Simulation summary

## AuCa2Sb (space group #38)
r2SCAN+rVV10 results
wavelength (dip in reflectance): 420 nm
reflectance (dip in reflectance): 39 %

## RhW2 (space group #139)
r2SCAN meta-GGA results
wavelength (dip in reflectance): 560 nm
reflectance (dip in reflectance): 59 %